Simulation summary

(101) surface of α-cristobalite SiO₂ bearing 2.4 trimethylsiloxy and 2.4 OH groups per square nanometer, N atom (in a molecule with no bond to the surface; bonded to 2 N; accepting an H bond from O) of intact adsorbed benzotriazole, θ = 0.61 nm⁻²
functional: r2SCAN ΔSCF on r2SCAN+rVV10 geometries
remark: not checked against measurements; one of several forms of this termination
core-level N 1s binding-energy shift (relative to N bonded to 2 N in gaseous benzotriazole): -0.59 eV
initial-state part of the N 1s shift (relative to N bonded to 2 N in gaseous benzotriazole): 0.39 eV
final-state (screening) part of the N 1s shift (relative to N bonded to 2 N in gaseous benzotriazole): -0.98 eV

pre-reaction complex of the gas-phase ligand exchange WH(O)Cl₃ + AlH₃ → WH₂(O)Cl₂ + AlH₂Cl, spin singlet
functional: ωB97X-D3(BJ)
d(Al–Cl) for the bond formed by the reaction: 3.56 Å
Al-Cl Mayer bond order (bond formed by the reaction): 0.00

one Cl atom replacing one O atom in a-Ga₂O₃, on a threefold-coordinated O site with Ga neighbors at 1.86, 1.86 and 1.91 Å in the pristine host
functional: hybrid DFT (HSE06)
remark: a learned potential made the glass; not checked against measurements; one site in one model
Fermi level, counted upwards from the conduction band minimum, at which the ion takes two electrons and parts into a neutral O vacancy and a distant ion (charge +1): -0.52 eV

Ir(111) with a quarter monolayer of O adsorbed at fcc hollows in a (2×2) pattern, Cl atom (bonded to Nb, and to Ir of the surface; one of 2 alike) of intact adsorbed NbCl5, θ = 0.98 nm⁻²
functional: RPBE ΔSCF on r2SCAN+rVV10 geometries
remark: its lab check passed, but had no case like this; partly dissociated, with a bond stretched by over 18%; at best metastable, as a reacted form is lower; a bond of the surface opens
Cl 2p3/2 binding energy (referenced to the Fermi level, calibrated to one measured line): 197.84 eV

the reaction Al(CH3CH(CH2)CH3)2(Cp)* → Al(CH3CH(CH2)CH3)2* + (Cp)* on Al-terminated Ni2Al3(10-11)
functional: harmonic transition-state theory on optB88-vdW//rev-vdW-DF2
remark: the same calculation in rev-vdW-DF2 missed its lab check on barriers
log10 k_b (s⁻¹ per site, unit coverages) at 300 °C: 5.1
log10 of the fraction of gas-phase collisions with the surface that lead to reaction at 300 °C: 0.0

wurtzite zinc oxide (P6₃mc), defect pair of a Zn monovacancy and F incorporated on the O sublattice, total magnetic moment 1 μB for q = 0 and 0 μB for q = -1
functional: DD-r2SCAN + one-dimensional multiphonon theory with HSE06 coupling
remark: the carrier changes its orbital on the way; such values missed their lab check badly, and real capture can be far faster
direct MPE electron capture cross section at 300 K (initial charge 0): 1.3e-19 cm²

clean RuO₂(110), ordered monolayer of the amine C6H7N (R-NH2 → RNH2*, R = phenyl), coverage 5.1 molecules nm⁻², 2 per surface cell
functional: BEEF-vdW on rev-vdW-DF2 geometries
remark: not checked against measurements; r2SCAN+rVV10's magnetism here may be an artefact
WF of the uncoated surface: 5.78 eV

BPSG with an atomic ratio B:P:Si = 3:2:14 (modeled as Si₂₈B₆P₄O₇₅), reaction Si-O + HBr → Si-Br + H-O of one molecule with one Si-O bond, for one representative 1.63 Å Si–O bond, attacked Si coordinated by 4 O, leaving O by 2 Si, Si–O–Si angle 141°
functional: r2SCAN+rVV10
remark: this method missed its lab check on reaction energies; the glass is a bond-switching model
reaction free energy (25 °C, 1 bar of each gas): 1.45 eV
reaction free energy (400 °C, 1 bar of each gas): 2.03 eV
reaction free energy (900 °C, 1 bar of each gas): 2.78 eV

layered hexagonal GaN co-doped with 4.17 cat% Li and 4.17 cat% Ta, held flat, zero external stress, random alloy modelled by one Ga₄₄Li₂Ta₂N₄₈ SQS
functional: DFT (PBEsol)
remark: the same calculation in HSE06 missed its lab check
calculated E_gap (counting any defect levels): 1.27 eV

HZO (Pc), defect pair of W incorporated on the Hf sublattice and N incorporated on the O sublattice, polar orthorhombic phase, Hf and Zr in alternate (001) planes, charge -1, spin 1, on the O site with 2 Hf and 2 Zr at a mean 2.19 Å, about C1 symmetry, nucleus: Zr with 7 O at 2.04 to 2.25 Å, 3.44 Å from the atom with the most spin
functional: DD-PBE0 on HSE06 geometries
remark: hardly checked against measurements for such a metal; the isotropic part is numerically unsure by about 3 MHz; the isotropic part lacks core polarization
⁹¹Zr Fermi contact term A_iso: -6.14 MHz

zinc blende AlN co-doped with 12.5% Mg and 12.5% Ge on the cation sites, zero external stress, random alloy modelled by one Al₃₆Mg₆Ge₆N₄₈ SQS
functional: r2SCAN+rVV10
ECN(N): 3.9
average bond length of N: 1.900 Å

HCOOH adsorbed on the Mo(110) surface with 2.3 preadsorbed EtCp ligands per nm², surface cell area 1.75 nm²
functional: rev-vdW-DF2
minimum bond length from adsorbed-species oxygen to surface molybdenum: 2.09 Å
minimum bond length from adsorbed-species carbon to surface molybdenum: 2.43 Å
maximum O-C bond length within the adsorbate: 1.48 Å
r(C–H) within the adsorbate: 1.11 Å
r(O–H) within the adsorbate: 0.98 Å